Simulation summary

Formula  Space group  Theory  net magnetic moment μ [μ_B/atom]
monoclinic BiB₂AsO₆  Pc  r2SCAN meta-GGA  0.00
tetragonal Li₂MoO₄ (lithium orthomolybdate)  I4̄  HSE06 hybrid DFT  0.00
orthorhombic IrPTe  Pmn2₁  r2SCAN+D4  0.00
B2 caesium fluoride  -  r2SCAN0  0.00
orthorhombic Ba₅PdTl₂  Fmmm  r2SCAN meta-GGA  0.11
Cs3Co4O8  P2  r2SCAN+U  0.07
orthorhombic CaPt₂Zn₃  Cmcm  r2SCAN meta-GGA  0.00
tetragonal Th₂B₃S₂  I4/mmm  r2SCAN meta-GGA  0.00